## InYS3 (Pnma)
r2SCAN+D3(BJ)-ATM results
static dielectric constant: 23.1

## Cd4Hg2SeTe5 (P3m1)
DFT-PBEsol results
bulk modulus: 42 GPa

## AgCoLaSi2 (F222)
DFT-HSE06 results
density of states within about 0.4 eV of the Fermi level: 0.253 states/eV per atom
spin polarisation near the Fermi level: -3.97 %
highest zone-centre vibration of the computed cell: 394.0 cm⁻¹
largest spin moment on one atom: 1.950 μB
energy of mixing from LaAg2Si2 and LaCo2Si2 in the I4/mmm structure: -49.53 meV/atom

## AgY2ScC (P4/mmm)
PET-MAD-S 1.6 (machine-learned potential) results
volume: 21.5 Å³ per atom

## Sr2KNSe (P4/mmm)
DFT-PBEsol results
remark: without LO-TO splitting
highest zone-center phonon frequency: 348 cm⁻¹

## Cu4Ni (I4/m), -2.4% biaxial strain in the (001) plane
EAM (force field) results
remark: without LO-TO splitting
highest zone-center phonon frequency: 259 cm⁻¹

## AlMn2Ge (I4mm)
HSE12s results
volume: 13.1 Å³ per atom

## KRbCsSb (F-43m)
DFT-PBEsol results
mean electron effective mass: 0.13 electron masses

## BeCd2SeTe2 (P3m1)
DFT (LDA) results
volume: 27.5 Å³ per atom

## ordered Ga0.5In0.5AlO3 (P-3m1)
HISS results
volume: 10.0 Å³ per atom

## RuRh (P4/nmm)
DFT-PBEsol results
density of states within about 0.2 eV of the Fermi level: 1.039 states/eV per atom
mean Fermi velocity: 5.542 10⁵ m/s
Drude plasma energy (mean over directions): 9.000 eV
Drude plasma energy (in the basal plane): 9.424 eV
Drude plasma energy (along c): 8.084 eV
resistivity times mean free path, ρλ (mean over directions): 4.088 10⁻¹⁶ Ω m²

## In2BaTeSe3 (C2)
DFT-HSE06 results
volume: 33.6 Å³ per atom